| crystal | space group | case | method | result |
|---|---|---|---|---|
| PbHg₃Te₄ | Amm2 | - | HSE06 hybrid DFT | calculated band gap E_g 0.00 eV |
| HfSnPtSe₆ | R3 | at 4 GPa | HSE12 | calculated band gap E_g 1.09 eV |
| Al2STe2 | C2/m | - | DFT-LDA | average electron effective mass 0.32 m0 |
| InAl₅P₆ | C222 | -1.5% biaxial strain in the (001) plane | DFT-LDA | average electron effective mass 0.34 m0 |
| MgZnSiAl2 | I4mm | - | DFT (PBEsol) | spectral reflectance at 589 nm 67.79 %; n(589 nm) 5.193; extinction coefficient k at 589 nm 5.112; extinction coefficient k at 193 nm 2.118 |
| IrNiCuAl2 | P3m1 | at 3 GPa | r2SCAN meta-GGA | average DOS within approximately ±0.2 eV of the Fermi level 0.428 states/eV per atom |
| In₅P₃As₂ | C2 | - | GFN1-xTB (tight binding) | V/N 27.1 Å³/atom |
| C₂₇H₂₀OSe₂ | P1̄ | - | HSE06+D3 | average electron effective mass 3.76 m0 |
| Pd5Ni4 | Immm | +2% uniaxial strain along [100] | EV93 | magnetization M 0.53 μ_B/atom |
| V₆WFe | Amm2 | +0.5% biaxial strain in the (001) plane | HISS | average DOS within approximately ±0.2 eV of the Fermi level 0.648 states/eV per atom; elastic strain energy 0.704 meV per atom; ⟨σ_∥⟩ (tension positive) 1.502 GPa |
| IrCo₂Ni₂Si₁₀ | R3m | - | DFT (PBEsol) | formation energy from the elements -0.54 eV atom⁻¹ |
| indium pyrosilicate | C2/m | +0.8% uniaxial strain along [001] | r2SCAN meta-GGA | elastic strain energy 0.319 meV per atom; uniaxial stress (tension positive) 1.230 GPa |